First-principles data

According to r²SCAN+rVV10, metatelluric acid (space group P21/c) has a shear modulus G of 41 GPa and an elastic modulus of 98 GPa.